First-principles data

formula	space group	system	functional	remark	result
MgLaIrGe2	F222	F222 order	PBEsol	-	formation energy -0.65 eV per atom
CsRbOsO4	I-4	I-4 order with 100% unlike pairs	SevenNet-l3i5 (machine-learned potential)	-	volume 28.9 Å³ per atom
Sn2Ge9Si5	R3m	-	BEEF-vdW	doubtful: it includes the strain energy of another functional's geometry	formation energy 0.09 eV per atom
WAu4	I4/m	-	LDA	doubtful: it includes the strain energy of another functional's geometry	formation energy 0.38 eV per atom
Be2ZnCd5S8	C2	-	MACE-MPA-0 (machine-learned potential)	-	lowest optical phonon at the zone centre (negative if imaginary) 47.09 cm⁻¹
Ta6AgAu	Pm-3	-	MS2	doubtful: it includes the strain energy of another functional's geometry	formation energy 0.09 eV per atom
TiZnCu	P6/mmm	-	PET-OMAD-S (machine-learned potential)	-	elastic constant C44 40.49 GPa; Poisson's ratio (Hill average) 0.291; longitudinal speed of sound in a polycrystal 5.267 km/s; transverse speed of sound in a polycrystal 2.860 km/s; elastic Debye temperature 398.6 K
BaCdAsF	P4/nmm	+1.5% uniaxial strain along [001]	PBEsol	without LO-TO splitting	highest zone-center phonon 251 cm⁻¹